## Cs1 Na1 S2 Zn1 (001) [C2/c], 8.2 Å film
PET-OMAD-S (machine-learned potential) results
surface energy: 0.33 J/m²

## Au4 Pt1 [I4/m], neutral point defect Au_Pt, 30-atom cell
OFR2 results
density of states within about 0.4 eV of the Fermi level: 0.335 states/eV per atom